Calculated properties

Calculations on (2,4-dimethylpentadienyl)(ethylcyclopentadienyl)ruthenium adsorbed on non-crystalline SiO₂ with 4.1 surface OH groups per square nanometer (surface cell area 1.45 nm²) with r²SCAN+rVV10 (remark: one patch of a glass that a learned potential made; the slab has a lower form) yield a shortest distance from the molecule's Ru to the surface's H of 2.57 Å and a net Bader charge of the adsorbed molecule of 0.09 e.
With r²SCAN+rVV10, we obtain for bis(ethylcyclopentadienyl)ruthenium adsorbed on (0001) surface of wurtzite CoO bearing 5.7 bridging OH groups per square nanometre, representing cobalt native oxide (surface cell area 1.40 nm²) a shortest distance from the molecule's Ru to the surface's H of 2.66 Å and a net Bader charge of the adsorbed molecule of 0.00 e.
With r²SCAN+rVV10, we obtain for bis(ethylcyclopentadienyl)ruthenium adsorbed on a full inhibitor layer of acetylacetone (enol) (bound by Hacac + OH* → C5H7O2* + H2O; 2.8 per nm²), less one molecule per cell, on Cu₂O(100) surface bearing 5.6 bridging OH groups per nm², representing the native oxide of copper (surface cell area 1.43 nm²) a shortest distance from the molecule's Ru to the surface's H of 2.68 Å, a height of the precursor's Ru above the undisturbed layer's top heavy atom of 0.4 Å and a net Bader charge of the adsorbed molecule of 0.00 e.